amorphous InGaZnO4 (cooled at 270 K/ps), O atom (bonded to 1 In, 1 Ga and 2 Zn; 3.68 Å from the defect) at interstitial H (charge -1; as a hydroxyl; nearest metals Ga at 2.4 Å, In at 2.5 Å, Zn at 2.6 Å, In at 2.7 Å and Zn at 2.7 Å) / r²SCAN (remark: such values missed their lab check; a learned potential made the glass; it may ionize in a larger cell; metals trap two of the electrons, and in HSE06 such forms are almost never as stable as charge +1; includes a lasting rearrangement of the glass) / C_Q(¹⁷O): 2.09 MHz / electric field gradient asymmetry parameter: 0.85